Calculated properties

| compound | space group | functional | remark | calculated band gap [eV] |
|---|---|---|---|---|
| Sm9Fe8Ge12O48 | P1 | r2SCAN+U | 4f levels left out | 0.68 |
| GeSe$_{3}$Si | P2$_{1}$/c | DD-r2SCANH with spin-orbit coupling | - | 2.64 |
| TlSbO3 | P6322 | hybrid DFT (HSE06) | - | 3.23 |
| BaOTeZn | Cmcm | hybrid DFT (HSE06) | - | 2.49 |